Computed values

Sn2NbTe6 (#12) by rev-vdW-DF2 => N(E) within ~0.2 eV of EF 0.718 states/eV per atom